Calculated properties

CoCp(CO)2 adsorbed on fluorinated β-Ga2O3(010), with 2.9 terminal F and 8.7 bridging F per nm², coverage 0.73 per nm², intact; rev-vdW-DF2//r²SCAN+rVV10 (remark: not checked against measurements; the surface is metastable, as it has a lower form; a bond of the surface opens); adsorption energy (negative if bound): -1.59 eV
Pt(PF3)4-adsorbed α-cristobalite SiO2 (101) surface, 4.9 single silanol groups/nm², coverage 0.61 per nm², intact; r²SCAN+rVV10 (remark: this method missed its lab check); adsorption energy (negative if bound): -0.73 eV
SiF3CH3 adsorbed on the Mo(110) surface; RPBE//rev-vdW-DF2 (remark: the same calculation in rev-vdW-DF2 missed its lab check); adsorption energy (negative if bound): 0.23 eV; formation energy (against CH4(g), SiH4(g), HF(g) and H2(g)): -3.15 eV
atomic H adsorbed on bare cubic TaN(100), distorted, coverage 0.65 per nm²; r²SCAN+rVV10 (remark: this method missed its lab check; distant slab atoms move, so it may depend on the cell's size; the thin slab distorts; the surface is metastable, as it has a lower form); adsorption energy (negative if bound): -2.89 eV; adsorption energy (against half a free H2 molecule): -0.56 eV
CH2F2 on clean Si(100)-p(2×2) with buckled dimers, coverage 0.85 per nm², intact; RPBE-D3//r²SCAN+rVV10 (remark: the same calculation in r2SCAN+rVV10 missed its lab check); adsorption energy (negative if bound): -0.14 eV
HCHO–MoSi2(110) adsorption system (tetragonal substrate, molybdenum/silicon surface termination); r²SCAN+rVV10//rev-vdW-DF2 (remark: the same calculation in rev-vdW-DF2 missed its lab check); adsorption energy (negative if bound): -2.19 eV; formation energy (against CH4(g), H2O(g) and H2(g)): 0.42 eV
N2O adsorbed on the W(110) surface; optB88-vdW//rev-vdW-DF2 (remark: the same calculation in rev-vdW-DF2 missed its lab check; some starts fell apart, so it may be short-lived); adsorption energy (negative if bound): -0.72 eV; formation energy (against NH3(g), H2O(g) and H2(g)): 3.58 eV
CH3CH(CH3)CH(CH3)CH3 adsorbed on the Ru(10-15) surface; r²SCAN+rVV10//rev-vdW-DF2 (remark: the same calculation in rev-vdW-DF2 missed its lab check); adsorption energy (negative if bound): -1.21 eV; formation energy (against CH4(g) and H2(g)): 2.38 eV
graphene-adsorbed HBr (free-standing sheet, no substrate), coverage 0.77 per nm², intact; r²SCAN+rVV10 (remark: not checked against measurements); adsorption energy (negative if bound): -0.17 eV
SiClF3 adsorbed at the (011) face of IrSi with Si termination (axis convention b < a < c); RPBE//rev-vdW-DF2 (remark: the same calculation in rev-vdW-DF2 missed its lab check); adsorption energy (negative if bound): 0.16 eV; formation energy (against HF(g), SiH4(g), HCl(g) and H2(g)): -4.00 eV
SiH2Cl2 on a (2×2)-O overlayer at fcc hollows on Ir(111), θ_O = 1/4 ML, coverage 0.98 per nm², intact; r²SCAN+rVV10 (remark: not checked against measurements; at best metastable, as a reacted form is lower in r2SCAN+rVV10); adsorption energy (negative if bound): -0.87 eV
EtI adsorbed on TiN(111), with a full layer of O in the places of the next N, and H on one O in three, coverage 1.08 per nm², intact; rev-vdW-DF2 (remark: not checked against measurements; an idealized termination); adsorption energy (negative if bound): -0.52 eV
ClF3 adsorbed on bare monoclinic ZrO2(-111), coverage 0.75 per nm², intact; r²SCAN+rVV10 (remark: not checked against measurements; at best metastable, as a reacted form is lower in r2SCAN+rVV10); adsorption energy (negative if bound): -1.86 eV
CH2CH2CH2CH2CH2CH2 ring adsorbed on Cu(111); RPBE//rev-vdW-DF2 (remark: the same calculation in rev-vdW-DF2 missed its lab check); adsorption energy (negative if bound): 0.37 eV; formation energy (against CH4(g) and H2(g)): 5.09 eV
EtSH adsorbed on fluorinated bixbyite Y2O3(111), with 3.1 bridging F per nm², coverage 0.52 per nm², intact; RPBE-D3//r²SCAN+rVV10 (remark: not checked against measurements; at best metastable, as a reacted form is lower in r2SCAN+rVV10); adsorption energy (negative if bound): -0.83 eV
Cu(hfac)2 adsorbed on Al-terminated θ-CuAl2(001) precovered with 3.8 C2H5 per nm², 1.83 nm² cell, hfac: hexafluoroacetylacetonate; rev-vdW-DF2 (remark: this method missed its lab check on clean surfaces; the surface itself rearranges); adsorption energy (negative if bound): -4.27 eV
AlMe2(OiPr) adsorbed on a free monolayer of MoS2, with one top S in 16 missing, coverage 0.72 per nm², intact; r²SCAN+rVV10 (remark: not checked against measurements; counts from the monomer, though the vapour can be largely dimers); adsorption energy (negative if bound): -0.77 eV
NiCp(NO) adsorbed on Ni(111); r²SCAN+rVV10//rev-vdW-DF2 (remark: the same calculation in rev-vdW-DF2 missed its lab check); adsorption energy (negative if bound): -2.57 eV; formation energy (against Ni(s), CH4(g), NH3(g), H2O(g) and H2(g)): 7.82 eV
ZrCl4 over fluorinated c-In2O3(111) (bixbyite, 3.4 F_br per nm²), coverage 0.56 per nm², intact; HSE06-D3//r²SCAN+rVV10 (remark: not checked against measurements; a bond of the surface opens); adsorption energy (negative if bound): -2.88 eV
SiH3(NMe2) adsorbed on a free monolayer of h-BN, coverage 0.74 per nm², intact; RPBE-D3//r²SCAN+rVV10 (remark: not checked against measurements); adsorption energy (negative if bound): -0.41 eV
AlCl3 on aminated monoclinic HfO2(001) bearing 3.8 nm⁻² bridging NH2 and 3.8 nm⁻² bridging OH, coverage 0.95 per nm², intact; rev-vdW-DF2//r²SCAN+rVV10 (remark: not checked against measurements; counts from the monomer, though the vapour can be largely dimers; the surface is metastable, as it has a lower form); adsorption energy (negative if bound): -2.23 eV
HCN adsorbed on the (010) surface of NiSi with mixed Ni/Si termination (lattice parameters b < a < c); optB88-vdW//rev-vdW-DF2 (remark: the same calculation in rev-vdW-DF2 missed its lab check); adsorption energy (negative if bound): -1.76 eV; formation energy (against CH4(g), NH3(g) and H2(g)): 1.34 eV
adsorbed H2 on amorphous Al2O3 at an OH coverage of 7.2 groups per nm², coverage 0.90 per nm², intact; RPBE-D3//r²SCAN+rVV10 (remark: not checked against measurements; one small patch, and a learned potential made the glass; the surface is metastable, as it has a lower form); adsorption energy (negative if bound): -0.13 eV
HfCl4 adsorbed on fluorinated anatase TiO2(001), with 4.7 terminal F per nm², coverage 0.78 per nm², intact; rev-vdW-DF2//r²SCAN+rVV10 (remark: not checked against measurements; the real surface's reconstruction is left out); adsorption energy (negative if bound): -1.40 eV
SiHCl3 on clean C54-TiSi2(001), coverage 0.64 per nm², intact; r²SCAN+rVV10 (remark: not checked against measurements; the thin slab distorts; the surface is metastable, as it has a lower form; at best metastable, as a reacted form is lower in r2SCAN+rVV10); adsorption energy (negative if bound): -0.80 eV
ClF3(ads) on Si0.5Ge0.5(100)-(2×1)-H, with two H per dimer, one on each atom, coverage 0.82 per nm², intact; RPBE-D3//r²SCAN+rVV10 (remark: not checked against measurements; one random arrangement of the alloy; at best metastable, as a reacted form is lower in r2SCAN+rVV10); adsorption energy (negative if bound): -0.54 eV
H2S adsorbed on amorphous Si3N4 with 4.3 F and 4.3 NH per nm², coverage 0.86 per nm², intact; RPBE-D3//r²SCAN+rVV10 (remark: not checked against measurements; one small patch, and a learned potential made the glass; the surface is metastable, as it has a lower form); adsorption energy (negative if bound): -0.42 eV
CO2 adsorbed on Rh(111) with a precoverage of 6.0 CO nm⁻², 1.01 nm² cell; r²SCAN+rVV10//rev-vdW-DF2 (remark: the same calculation in rev-vdW-DF2 missed its lab check on clean surfaces; the slab's lower magnetic state isn't used); adsorption energy (negative if bound): -0.46 eV; change in adsorption energy from the clean surface (positive if weaker): -0.19 eV
atomic O adsorbed on bare CoSi2(111), ending in a Si-Co-Si trilayer, coverage 0.91 per nm²; r²SCAN+rVV10 (remark: not checked against measurements; a bond of the surface opens); adsorption energy (negative if bound): -5.88 eV; adsorption energy (against half a free O2 molecule): -3.05 eV
C2H4 adsorbed on Si-terminated PtSi(011) (axes b < a < c); optB88-vdW//rev-vdW-DF2 (remark: the same calculation in rev-vdW-DF2 missed its lab check); adsorption energy (negative if bound): -1.76 eV; formation energy (against CH4(g) and H2(g)): 0.55 eV